Q: What does DFT-PBEsol give for a Eu<sub>Ba</sub> center (10-fold site) in BaHBr<sub>2</sub> in #10 (1 in 8)?
A: The energy of substitution is 0.78 eV.

Task: estimate the DFT-PBEsol result for Co<sub>2</sub>PdNi<sub>4</sub>(11-20) surface in #166 (3.8 Å film).
Answer: surface energy 2.46 J/m²

Task: estimate the HSEsol result for BaPdAg<sub>2</sub>In<sub>4</sub>(10-10) surface in #166 (4.0 Å film).
Answer: theoretical band-gap energy 0.00 eV

Task: estimate the SevenNet-l3i5 (machine-learned potential) result for TiRu2Ni3Al4 in P4mm.
Answer: E<sub>form</sub> -0.70 eV/atom

Task: estimate the DFT-HSE06 result for Tl<sub>2</sub>Po in #143 (remark: doubtful: it includes the strain energy of another functional's geometry).
Answer: E<sub>form</sub> -0.25 eV/atom

Q: What does DFT-PBEsol give for a Co<sub>Pd</sub> center in CaPd<sub>2</sub>NiGa<sub>4</sub> in #166 (1 in 8)?
A: The energy of substitution is 0.76 eV.

Q: What does DFT-PBEsol give for Fe<sub>2</sub>Ni<sub>5</sub> in #15?
A: The electronic density of states near the Fermi level (within about 0.4 eV) is 1.057 states/eV per atom, the spin polarisation of the electronic states near the Fermi level is -56.71 %, the isotropic shear modulus μ (Hill approximation) is 92.25 GPa, the VRH-averaged elastic modulus E is 242.6 GPa, the maximum local spin moment is 2.654 μ_B and the Voigt-Reuss-Hill Poisson ratio ν<sub>VRH</sub> is 0.315.

Q: What does DFT-PBEsol give for a W<sub>Mo</sub> center in tetragonal BaMoO<sub>4</sub> (1 in 4)?
A: The energy of substitution is -0.60 eV.

Task: estimate the DFT-r2SCAN result for a (001) film of CoNi2 (about 12 Å thick ({111} on the underlying cubic axes), with Fe for the outermost Ni).
Answer: net spin moment 1.55 μ_B/atom

Task: estimate the r2SCAN+D3(BJ)-ATM result for Al<sub>2</sub>PAs(110) surface in #122 (3.9 Å film).
Answer: VBM depth below vacuum 6.12 eV

Q: What does DFT-HSE06 give for Sb substituting for Pd (site 2 of 2) in D024 TiPd3 in P63/mmc (1 in 36)?
A: The energy of substitution is 1.34 eV.

Q: What does DFT-HSE06 give for Li substituting for Mg in Sr2MgIr4Ge3 in P-4m2 (1 in 4)?
A: The electronic density of states near the Fermi level (within about 0.4 eV) is 0.287 states/eV per atom.